Formula & Symmetry & System & Method & Remark & Result \\
\hline
LaRh$_6$Se$_8$ & R-3 & neutral interstitial carbon, 30-atom supercell & HSE & - & density of states N(E) averaged over approximately E$_F$ ± 0.4 eV 0.254 states/eV per atom \\
La$_8$AsP$_3$Se$_4$ & C2 & - & AM05 & - & calculated E$_{gap}$ 0.0 eV \\
double perovskite Sr$_2$CuOsO$_6$(100) slab & - & 5.3-Å-thick slab & r²SCAN & - & maximum local spin moment 0.416 μB \\
B2 PdIn & - & palladium-site calcium, on 1 of 16 sublattice sites & GGA-PBEsol & - & ΔE$_{sub}$ 1.1 eV \\
Ti2Co5Cu & I4/mmm & - & GGA-PBEsol & - & density of states N(E) averaged over approximately E$_F$ ± 0.4 eV 1.046 states/eV per atom; spin polarisation of the electronic states near the Fermi level -49.95 %; highest Γ-point phonon frequency of the simulation cell 312.7 1/cm; maximum local spin moment 0.902 μB \\
Sr$_2$PtNSb & P4/mmm & antimony-site tin, on 1 of 6 sublattice sites & optB88-vdW & - & density of states N(E) averaged over approximately E$_F$ ± 0.4 eV 0.328 states/eV per atom \\
Co$_2$AuCu$_3$Sn$_6$(11-20) slab & P312 & 10.6-Å-thick slab & GGA-PBEsol & - & density of states N(E) averaged over approximately E$_F$ ± 0.2 eV 0.670 states/eV per atom \\
PdZn3 & C2/m & neutral Zn vacancy (site 3 of 3), 32-atom cell & HSE & - & density of states N(E) averaged over approximately E$_F$ ± 0.4 eV 0.261 states/eV per atom \\
CsBC$_2$F$_8$(010) slab & P2$_1$/m & 7.5-Å-thick slab & N12 & - & calculated E$_{gap}$ 6.2 eV \\
MnRuRhGe & F-43m & - & r²SCAN & - & net spin moment 1.0 μB/atom \\
Co$_3$AuSn$_2$ & - & (10-10) slab, thickness: approx. 11 Å, indexing: ordered cell & HSE & - & density of states N(E) averaged over approximately E$_F$ ± 0.2 eV 0.233 states/eV per atom; spin polarisation of the electronic states near the Fermi level 2.79 %; maximum local spin moment 1.998 μB \\
Ba$_3$Zn$_2$Ge$_2$ & Immm & - & GGA-PBEsol & - & density of states N(E) averaged over approximately E$_F$ ± 0.4 eV 0.628 states/eV per atom \\
Ge$_2$Si$_3$C$_5$ & - & nanosheet & GGA-PBEsol & doubtful & work function φ 4.5 eV \\
BaHfAu$_2$Ga$_2$(11-20) slab & P-6m2 & 8.9-Å-thick slab & HSE & - & work function φ 3.5 eV \\
Y$_3$PtZn$_2$(10-10) slab & P-3m1 & 8.5-Å-thick slab & PET-OMAD-S (machine-learned potential) & - & surface energy σ 1.1 J/m2 \\
Hf$_2$NbTe$_2$ & I4/mmm & nanosheet, 2 layers thick & DFT-LDA & - & calculated E$_{gap}$ 0.0 eV \\
TiRuFeAl & F-43m & - & GGA-PBEsol & - & elastic Debye temperature θ$_D$ 521.0 K \\
In2Ga3Al3N8 & R3m & - & CAM-B3LYP & doubtful: the result may have an error that comes from the set-up or the analysis & calculated max. energy gap near E$_F$ 8.713 eV; calculated occupied-unoccupied gap 8.713 eV \\
In$_4$S$_2$Se$_3$Te & Pm & - & HSE06+D3 & - & lattice parameter a 6.973 Å; b-axis length 3.939 Å; length of lattice vector c 9.861 Å; crystal density 5.451 g cm⁻³; average nearest-neighbour interatomic distance 2.566 Å; conventional unit-cell parameter β 93.03 ° \\
Ba2LaRuO6 & P-1 & Mn incorporated on the Ru sublattice (MnRu), 1 in 4 & BLYP & not the ground state & total magnetization of the cell 11 μB; maximum local spin moment 2.707 μB \\
YTi$_2$S$_4$I(101) slab & P4/mmm & 8.3-Å-thick slab & PET-OMAD-S (machine-learned potential) & doubtful: the cells may differ in a second way, such as a distortion that only some of them made, so their differences needn't come from the stated change & surface energy σ 0.1 J/m2 \\
PbCd$_5$S$_2$Se$_4$ & Cm & neutral vacancy on the sulfur sublattice (3-fold site), 36-atom supercell, referenced to the pure elements & HSE & - & formation energy E$_f$ 2.6 eV \\
Hf2VS4Te2 & - & sheet & vdW-DF2 & - & density of states N(E) averaged over approximately E$_F$ ± 0.4 eV 0.415 states/eV per atom; spin polarisation of the electronic states near the Fermi level 73.32 %; maximum local spin moment 1.667 μB \\
CoGaSn & F-43m & - & OFR2 & - & density of states N(E) averaged over approximately E$_F$ ± 0.4 eV 0.697 states/eV per atom \\
Cs$_2$LaBiSe$_4$ & P2/m & - & WC & - & calculated E$_{gap}$ 1.7 eV \\
Mg$_5$PdZn$_2$ & Fmmm & - & rev-vdW-DF2 & - & density of states N(E) averaged over approximately E$_F$ ± 0.4 eV 0.316 states/eV per atom \\
Rh$_2$AgSn$_2$(100) slab & P4/mbm & 11.3-Å-thick slab & r²SCAN & - & average nearest-neighbour interatomic distance 2.712 Å; distance between the top and bottom atomic planes of the slab 9.842 Å; minimum nearest-neighbour distance 2.634 Å \\
Hf$_6$CO$_2$ & P-31m & - & r²SCAN & - & atomic volume 16 Å³/atom \\
CdAl$_2$SnO$_6$ & R3 & neutral vacancy on the aluminum sublattice (site 1 of 2), 40-atom supercell, referenced to the pure elements & mBEEF & doubtful: it includes the strain energy of another functional's geometry & formation energy E$_f$ 11.7 eV \\
Ti$_3$InN$_2$ & P6$_3$/mmc & neutral titanium-on-indium antisite defect, 48-atom supercell & DFT-LDA & - & density of states N(E) averaged over approximately E$_F$ ± 0.4 eV 0.563 states/eV per atom \\
Na$_2$HfI$_6$ & R-3 & - & r²SCAN & - & directionally averaged hole effective mass (harmonic mean) 0.777 m0 \\
Sr$_2$Au$_2$Al(100) slab & Fdd2 & 10.8-Å-thick slab & MS1 & - & density of states N(E) averaged over approximately E$_F$ ± 0.2 eV 0.491 states/eV per atom \\